First-principles data

- monoclinic hafnium oxide (#14), O_i, charge +1, spin 1/2, about C1 symmetry, nucleus: Hf with 8 O at 2.04 to 2.77 Å, 2.77 Å from the atom with the most spin: DD-PBE0 on HSE06 geometries (remark: the isotropic part lacks core polarization) ¹⁷⁷Hf isotropic hyperfine parameter a_iso 4.70 MHz, dipolar ¹⁷⁷Hf hyperfine coupling constant T (A∥ = a_iso + 2T) 1.76 MHz
- HfSiO4 (I41/amd), interstitial H next to interstitial H, charge -1, spin 1/2, about C2 symmetry, nucleus: Hf with 8 O at 2.11 to 2.31 Å, 3.1 Å from the atom with the most spin, mean of 2 alike: DD-PBE0 on HSE06 geometries (remark: this charge is never the stable one; the isotropic part lacks core polarization) ¹⁷⁷Hf isotropic hyperfine parameter a_iso 6.92 MHz, dipolar ¹⁷⁷Hf hyperfine coupling constant T (A∥ = a_iso + 2T) 0.31 MHz